Simulation summary

SnGe5SeTe5 [Cm], +3% strain along [001], no Poisson relaxation / HSE06 / theoretical smallest direct gap 0.985 eV
NbWMo4 [Cmmm] / PBEsol / density of states within about 0.2 eV of the Fermi level 0.502 states/eV per atom / shear modulus (Hill average) 121.3 GPa / Young's modulus (Hill average) 316.8 GPa / Poisson's ratio (Hill average) 0.306 / longitudinal speed of sound in a polycrystal 6.100 km/s / transverse speed of sound in a polycrystal 3.227 km/s
SrMgAl4 [P6/mmm], fixed SrMgGa4 cell / r2SCAN / density of states within about 0.2 eV of the Fermi level 0.360 states/eV per atom
Co6Sn5Al [Cmmm] / MACE-MPA-0 (machine-learned potential) / shear modulus (Hill average) 32.34 GPa / Young's modulus (Hill average) 89.44 GPa / Poisson's ratio (Hill average) 0.383 / longitudinal speed of sound in a polycrystal 4.299 km/s / transverse speed of sound in a polycrystal 1.871 km/s / elastic Debye temperature 257.5 K